Computed values

* alpha-quartz silica (P3₂21, #154), (0001) surface plane, 10.9 Å film: LAK (remark: doubtful: it includes the strain energy of another functional's geometry) surface energy 2.61 J/m²; vs experiment: SiO2 (quartz, P3121): mean surface energy 0.78 J/m² (powder)
* δ-MoN (P63mc), neutral O interstitial, 32-atom cell: vdW-DF-C09 density of states within about 0.4 eV of the Fermi level 0.423 states/eV per atom
* Pt₂Ga₃, (0001)-oriented film, about 10 Å thick: DFT (r2SCAN) calculated band gap 0.00 eV
* AlNbO₄ (aluminum niobate) (Pbcn, #60), (010) surface plane, 16.9 Å film: hybrid DFT (HSE06) electron affinity 3.73 eV